DFT results

| compound | space group | system | theory | remark | result | observed |
|---|---|---|---|---|---|---|
| Sc2FeO3S | P-6m2 | Sb substituting for S, 1 in 4 | PBEsol | - | N(E) within ~0.4 eV of E_F 0.312 states/eV per atom; spin polarisation near the Fermi level -49.96 %; net spin magnetization integrated over the cell 15.05 μ_B; largest on-site spin moment 3.475 μ_B | - |
| A7 antimony | - | neutral lattice vacancy (V_Sb), supercell of 32 atoms | PBE | - | N(E) within ~0.4 eV of E_F 0.337 states/eV per atom | - |
| hexagonal close-packed titanium | - | substitutional Zr (Zr_Ti), 1 out of 36 | optB88-vdW | - | N(E) within ~0.4 eV of E_F 1.289 states/eV per atom | - |
| hafnium nitride Hf8N5 | P-4m2 | - | r2SCAN+rVV10 | - | N(E) within ~0.4 eV of E_F 0.431 states/eV per atom | - |
| MgCu2-type ZrFe2 | - | - | PBEsol | - | N(E) within ~0.4 eV of E_F 0.894 states/eV per atom; spin polarisation near the Fermi level -13.44 %; largest on-site spin moment 1.832 μ_B | ordered moment 1.56 μB (MgCu2 type, for Fe) |
| B27 titanium monosilicide | - | Ga on the Si site (Ga_Si), 1 out of 16 | PBEsol | - | N(E) within ~0.4 eV of E_F 0.415 states/eV per atom | - |
| Ta4NbN5 | P-6m2 | C substituting for N (site 2 of 3), 5% C | r2SCAN | doubtful | N(E) within ~0.4 eV of E_F 0.118 states/eV per atom | - |
| Hf4Zr2C5N | Cm | - | vdW-DF-C09 | - | N(E) within ~0.4 eV of E_F 0.163 states/eV per atom | - |
| PtSeTe | P3m1 | P on the Te site (P_Te), 1 out of 9 | PBE | - | N(E) within ~0.4 eV of E_F 0.302 states/eV per atom | - |
| ε-FeSi-type nickel monosilicide | - | Ge on the Si site (Ge_Si), doped with 12.5% germanium | PBE | - | N(E) within ~0.4 eV of E_F 0.372 states/eV per atom | - |
| Pt-Ga compound Pt3Ga7 | Im-3m | - | PBEsol | - | N(E) within ~0.4 eV of E_F 0.229 states/eV per atom | - |
| cobalt nickel silicide CoNi3Si8 | P4/mmm | neutral Ni vacancy (V_Ni) (site 1 of 2), supercell of 48 atoms | r2SCAN | - | N(E) within ~0.4 eV of E_F 0.188 states/eV per atom | - |
| Cu-Zn-Al compound CuZnAl4 | I422 | - | PBE | - | N(E) within ~0.4 eV of E_F 0.289 states/eV per atom | - |
| Ta3Nb | Fm-3m | neutral Ta vacancy (next to 4 Nb and 4 Ta), 32-atom cell | r2SCAN+rVV10 | - | N(E) within ~0.4 eV of E_F 1.120 states/eV per atom | - |
| NbWS3Te | P3m1 | neutral W vacancy, 24-atom cell | PBE+D3(BJ) | - | N(E) within ~0.4 eV of E_F 0.803 states/eV per atom | - |
| iridium platinum oxide IrPtO4 | Cmmm | Cl on the O site (Cl_O) (next to 1 Ir and 2 Pt), 1 out of 16 | PBEsol | - | N(E) within ~0.4 eV of E_F 0.548 states/eV per atom | - |